Calculated properties

[r2SCAN] CoSbS3 (Pnma): valence-band separation Ev1 − Ev2 = 0.17 eV
[r2SCAN] BiMgPaO6 (P312): valence-band separation Ev1 − Ev2 = 0.21 eV
[r2SCAN+rVV10] Rb2OsO2Br4 (I4/mmm): valence-band separation Ev1 − Ev2 = 0.91 eV
[r2SCAN] PmRhTeO6 (P-31c): valence-band separation Ev1 − Ev2 = 0.00 eV
[r2SCAN] ZrMo2O8 (Pmn21): valence-band separation Ev1 − Ev2 = 0.00 eV
[r2SCAN] SrSF (Cmce): valence-band separation Ev1 − Ev2 = 1.19 eV
[r2SCAN+rVV10] CaMgCdCl6 (P-31c): valence-band separation Ev1 − Ev2 = 0.00 eV
[r2SCAN+rVV10] BaBi2Se4 (Cmcm): valence-band separation Ev1 − Ev2 = 0.08 eV
[r2SCAN] TlAc(PO4)2 (R-3): valence-band separation Ev1 − Ev2 = 0.00 eV
[r2SCAN+rVV10] C18H20Ag2N8 (P-1): valence-band separation Ev1 − Ev2 = 0.62 eV
[r2SCAN+rVV10] KTl2NdI6 (R3): valence-band separation Ev1 − Ev2 = 0.18 eV
[r2SCAN] monoclinic erbium oxide hydroxide: valence-band separation Ev1 − Ev2 = 0.38 eV
[r2SCAN+rVV10] C6H2Br2N2O (P212121): valence-band separation Ev1 − Ev2 = 0.00 eV
[r2SCAN] TlAlSn2F8 (P-1): valence-band separation Ev1 − Ev2 = 0.87 eV
[r2SCAN] RbTlBeF4 (P21/m): valence-band separation Ev1 − Ev2 = 0.00 eV
[r2SCAN+rVV10] K2HgGeTe4 (I-42m): valence-band separation Ev1 − Ev2 = 0.00 eV